Simulation summary

CoNi2Pd2 [R3m] by AM05 → theoretical band gap 0.00 eV
orthorhombic AlGaInAs3 [Imm2, #44], +1.5% biaxial strain in the (100) plane by PET-OMAD-S (machine-learned potential) → energy relative to the unstrained cell 4.223 meV/atom, mean in-plane stress, positive in tension 1.794 GPa
rhombohedral AlCo8Ta3 [R3m, #160], at 15 GPa by GGA-PBE → theoretical band gap 0.00 eV
hexagonal MoLaGe3 [P6_3/mmc, #194] by MACE-MPA-0 (machine-learned potential) → volume 20.1 Å³ per atom